Computed values

Q: What does r²SCAN+rVV10 give for TiRu(110) grown on TaNi2(112), coincidence cell 3?
A: The work of separation is 4.91 J m⁻², the d_min (film–substrate) is 2.34 angstrom and the contact potential difference Φ(TiRu) − Φ(TaNi2) is 0.0811 eV.

Task: estimate the r²SCAN+rVV10 result for silver(001) in contact with TiAl-terminated Ti3AlC(001).
Answer: work of separation 2.34 J m⁻², adhesion energy Wad (capped at twice the metal's surface energy) 2.34 J m⁻², equilibrium contact angle 36.3 ° and interfacial separation 2.19 angstrom

Q: What does r²SCAN+rVV10 give for tin(110) grown on Mo3Ge(110), coincidence cell 2?
A: The work of separation is 3.57 J m⁻², the d_min (film–substrate) is 2.74 angstrom and the contact potential difference Φ(Sn) − Φ(Mo3Ge) is 0.643 eV.

Task: estimate the r²SCAN+rVV10 result for chromia(0001) grown on cubic cadmium sulfide (111)A.
Answer: work of separation 0.900 J m⁻², d_min (film–substrate) 2.36 angstrom and interface dipole potential step ΔV -0.337 eV

Task: estimate the r²SCAN+rVV10 result for copper tantalum telluride (110) grown on ilmenite-type calcium stannate (01-12).
Answer: work of separation 0.689 J m⁻², d_min (film–substrate) 1.88 angstrom and interface dipole potential step ΔV 0.451 eV

Q: What does r²SCAN+rVV10 give for PdCu3(110) grown on rhombohedral lanthanum aluminate (11-20) (remark: this method failed a lab check: work of separation)?
A: The work of separation is 1.62 J m⁻².

Task: estimate the r²SCAN+rVV10 result for PtIn2(110) grown on Bi2Al4O9(010) (remark: this method failed a lab check: work of separation).
Answer: work of separation 0.409 J m⁻²

Task: estimate the r²SCAN+rVV10 result for dicalcium aluminate (010) grown on potassium auride oxide (110).
Answer: work of separation 0.965 J m⁻², d_min (film–substrate) 1.74 angstrom and interface dipole potential step ΔV 2.70 eV

Q: What does r²SCAN+rVV10 give for potassium arsenide (10-10) grown on potassium hexachloroplatinate (111)?
A: The work of separation is 1.77 J m⁻², the d_min (film–substrate) is 2.92 angstrom and the interface dipole potential step ΔV is -2.82 eV.

Q: What does r²SCAN+rVV10 give for R-3m BaNiF6(11-20) on P63/mmc MoTe2(0001)?
A: The work of separation is 0.422 J m⁻², the d_min (film–substrate) is 2.78 angstrom and the interface dipole potential step ΔV is 2.10 eV.

Q: What does r²SCAN+rVV10 give for Nb3Pt(100) grown on cubic tantalum nitride (100)?
A: The work of separation is 3.36 J m⁻², the d_min (film–substrate) is 2.20 angstrom and the contact potential difference Φ(Nb3Pt) − Φ(TaN) is 1.49 eV.

Task: estimate the r²SCAN+rVV10 result for nickel oxide (100) grown on InPS4(100).
Answer: work of separation 0.330 J m⁻², d_min (film–substrate) 2.66 angstrom and interface dipole potential step ΔV 0.221 eV

Q: What does r²SCAN+rVV10 give for I4/mcm W5Si3(100) on I4/mcm CuAl2(101)?
A: The work of separation is 3.18 J m⁻², the d_min (film–substrate) is 2.22 angstrom and the contact potential difference Φ(W5Si3) − Φ(CuAl2) is -0.282 eV.

Q: What does r²SCAN+rVV10 give for praseodymium niobate (22-1) grown on RbTmS2(0001)?
A: The work of separation is 0.220 J m⁻², the d_min (film–substrate) is 2.99 angstrom and the interface dipole potential step ΔV is 1.31 eV.

Q: What does r²SCAN+rVV10 give for SrMg(110) grown on cubic zinc sulfide (110) (remark: this method failed a lab check: work of separation)?
A: The work of separation is 1.17 J m⁻².

Task: estimate the r²SCAN+rVV10 result for CuAl(001) grown on Hf3Te2(001).
Answer: work of separation 0.907 J m⁻², d_min (film–substrate) 2.56 angstrom and contact potential difference Φ(CuAl) − Φ(Hf3Te2) 0.409 eV